Simulation summary

DFT-r2SCAN predicts that an O atom (bonded to 2 In, 1 Ga and 1 Zn; 3.23 Å from the defect) at an O vacancy holding one H (charge +1; as H on metal; the missing O was bonded to 3 Ga and 1 Zn; nearest metals Ga at 2.1 Å, Zn at 2.2 Å, Ga at 2.4 Å, Ga at 2.5 Å and Ga at 3.1 Å) in amorphous InGaZnO4 of low density (5.53 g/cm³) (remark: not checked against measurements; a learned potential made the glass; the structure isn't a minimum in HSE06; without the cell's charged background, about 0.2 eV higher per unit of positive charge; with the core hole its sign may differ) has an initial-state contribution to the O 1s binding energy shift from the average over O atoms in the defect-free film of 0.44 eV and an O 1s binding energy shift in the initial-state approximation, relative to the same atom without the defect of 0.26 eV.